First-principles data

crystal, space group, system, theory, net spin magnetic moment ms at defect charge 0 [μ_B], net spin magnetic moment ms at defect charge -2 [μ_B]
monoclinic HfO2, P21/c, Sc-Sc pair (Sc_{Hf}–Sc_{Hf}), HSE06, 0, 0